{"compound": "Mg2TiO4", "space_group": "Pnma", "system": "(112) surface", "method": "r2SCAN meta-GGA", "surface formation energy [J m-2]": 1.42}
{"compound": "PdB", "space_group": "P63/mmc", "system": "(10-10) surface", "method": "r2SCAN meta-GGA", "surface formation energy [J m-2]": 1.34}
{"compound": "(114) LaIr2B2C surface", "space_group": "I4/mmm", "method": "r2SCAN meta-GGA", "surface formation energy [J m-2]": 1.87}
{"compound": "(110) YZrRh2 surface", "space_group": "Fm-3m", "method": "r2SCAN meta-GGA", "surface formation energy [J m-2]": 1.23}
{"compound": "(101) NbOsIr2 surface", "space_group": "P4/mmm", "method": "r2SCAN meta-GGA", "surface formation energy [J m-2]": 3.24}
{"compound": "Ir4Pd2P3", "space_group": "I4/mmm", "system": "(001) surface", "method": "r2SCAN meta-GGA", "surface formation energy [J m-2]": 1.36}
{"compound": "geikielite (magnesium titanium trioxide)", "system": "(10-14) slab", "method": "r2SCAN meta-GGA", "surface formation energy [J m-2]": 1.16}
{"compound": "(110) Zr3Pd4Cd surface", "space_group": "Im-3m", "method": "r2SCAN meta-GGA", "surface formation energy [J m-2]": 1.26}
{"compound": "MoReB", "space_group": "Fmmm", "system": "(311) surface", "method": "r2SCAN meta-GGA", "surface formation energy [J m-2]": 2.90}
{"compound": "ScNi", "space_group": "Cmcm", "system": "(010) surface, no spin", "method": "r2SCAN meta-GGA", "surface formation energy [J m-2]": 1.22}
{"compound": "(0001) LiNdS2 surface", "space_group": "R-3m", "method": "r2SCAN meta-GGA", "surface formation energy [J m-2]": 0.31}
{"compound": "(110) YRu2B2C surface", "space_group": "I4/mmm", "method": "r2SCAN meta-GGA", "surface formation energy [J m-2]": 1.68}
{"compound": "ScNi2Zn", "space_group": "Fm-3m", "system": "(111) surface, no spin", "method": "r2SCAN meta-GGA", "surface formation energy [J m-2]": 1.77}
{"compound": "BiOCl (bismuth(III) oxychloride)", "space_group": "R-3m", "system": "(10-17) slab", "method": "r²SCAN+rVV10", "surface formation energy [J m-2]": 0.19}
{"compound": "HfIr2Sn2Sb", "space_group": "P3m1", "system": "(0001) surface", "method": "r2SCAN meta-GGA", "surface formation energy [J m-2]": 0.71}
{"compound": "Bi2OCl2F2", "space_group": "C2/m", "system": "(001) surface", "method": "r²SCAN+rVV10", "surface formation energy [J m-2]": 0.21}
{"compound": "delta-Ni2Al3", "space_group": "P-3m1", "system": "(10-10) surface, no spin", "method": "r2SCAN meta-GGA", "surface formation energy [J m-2]": 1.98}
{"compound": "(102) Cu2InGaTe4 surface", "space_group": "I-4", "method": "r2SCAN meta-GGA", "surface formation energy [J m-2]": 0.39}
{"compound": "Ca2TiO4", "space_group": "P21/c", "system": "(011) surface", "method": "r2SCAN meta-GGA", "surface formation energy [J m-2]": 0.93}
{"compound": "YWC2", "space_group": "Pnma", "system": "(102) surface", "method": "r2SCAN meta-GGA", "surface formation energy [J m-2]": 1.92}
{"compound": "(101) Ti4ReAl3 surface", "space_group": "I4/mmm", "method": "r2SCAN meta-GGA", "surface formation energy [J m-2]": 2.10}
{"compound": "(110) Sc2OsCu surface", "space_group": "Fm-3m", "method": "r2SCAN meta-GGA", "surface formation energy [J m-2]": 1.72}
{"compound": "(10-11) MoOs2B surface", "space_group": "P-6m2", "method": "r2SCAN meta-GGA", "surface formation energy [J m-2]": 3.20}
{"compound": "HfZn", "space_group": "Pm-3m", "system": "(110) surface", "method": "r2SCAN meta-GGA", "surface formation energy [J m-2]": 1.95}